* Mn substituting for Al at the RuAl(110)/Ti-terminated TiN(111) coincidence interface, Γ = 1/1.64 atoms/nm², 13:21 interface supercell, twisted by 11.3°, TiN lattice strained 1.7% and -1.2%: DFT (r2SCAN) (remark: not checked against measurements; an idealized interface, with no sites tried inside the TiN; the conductor would break within itself first) free surface segregation energy, bulk RuAl substitutional site → RuAl fracture surface (negative when surface-bound) -0.09 eV